Computed values

At the transition-state theory on rev-vdW-DF2//r2SCAN+rVV10 level, the etch step *AlCl + *Cl → AlCl2(g) (the Al is an adatom, and takes Cl from the terrace) on RuAl(110) with 1.0 Cl per nm² on its terrace (1.00 nm² cell) (remark: not checked against measurements; a higher saddle may lie on the way; its electronic state is in doubt; r2SCAN+rVV10's magnetism here may be an artefact; the products lie above the transition state) shows a log10 of the rate constant of crossing the barrier in s⁻¹ (25 °C) of 4.4, a log10 of the rate constant of crossing the barrier in s⁻¹ (250 °C) of 7.8 and a log10 of the rate constant of crossing the barrier in s⁻¹ (600 °C) of 9.6.
At the transition-state theory on rev-vdW-DF2//r2SCAN+rVV10 level, the reaction SiH2Cl2(g) → SiHCl2* + H* (dissociative adsorption) at the two atoms of one dimer (bare Ge and bare Ge) on clean Si$_{0.5}$Ge$_{0.5}$(001)-(2×1) strained to Si (−2.0%) (A = 2.36 nm² per surface cell) (remark: r2SCAN+rVV10 missed its lab check on barriers; one random arrangement of the alloy) shows a log10 of the rate constant of crossing the barrier in s⁻¹ (from the adsorbed state, 800 °C) of 8.8 and a log10 of the rate constant of crossing the barrier in s⁻¹ (from the adsorbed state, 1000 °C) of 9.3.
According to transition-state theory on HSE06-D3(BJ)//r2SCAN+rVV10, the reaction GeH4(g) → GeH3* + H* (dissociative adsorption) at the two atoms of one dimer (bare Si and bare Si) on 2×1-reconstructed Si(001), otherwise H-terminated (A = 2.36 nm² per surface cell) (remark: r2SCAN+rVV10 missed its lab check on barriers) has a log10 of the rate constant of crossing the barrier in s⁻¹ (from the adsorbed state, 800 °C) of 10.8 and a log10 of the rate constant of crossing the barrier in s⁻¹ (from the adsorbed state, 1000 °C) of 11.0.
According to transition-state theory on RPBE//r2SCAN+rVV10, the reaction O-AlMe(OiPr)* → O-AlHMe* + Me2C=O (β-hydride elimination; following O-H* + AlMe2(OiPr) → O-AlMe(OiPr)* + CH4; the grafted Al is bonded to one O and one OH of the surface) on α-cristobalite SiO$_{2}$(101) surface with a single-silanol density of 4.9 nm⁻² (A = 1.63 nm² per surface cell) (remark: not checked against measurements; a higher saddle may lie on the way; the products lie above the transition state) has a log10 of the rate constant of crossing the barrier in s⁻¹ (100 °C) of -13.0, a log10 of the rate constant of crossing the barrier in s⁻¹ (200 °C) of -7.4, a log10 of the rate constant of crossing the barrier in s⁻¹ (300 °C) of -3.7 and a log10 of the rate constant of crossing the barrier in s⁻¹ (400 °C) of -1.1.